Calculated properties

BaSnO3 crystallized in a perovskite lattice, (110) film at -2% biaxial strain, space group Cmmm / r2SCAN+rVV10 (remark: not checked against measurements; functionals give different space groups) / ⟨Ba–X⟩ bond length: 2.886 Å / shortest Ba bond length: 2.856 Å / ECoN(Ba): 12.0 / maximum barium offset with respect to its site in the ideal structure: 0.00 Å / ⟨Sn–X⟩ bond length: 2.041 Å / shortest Sn bond length: 2.019 Å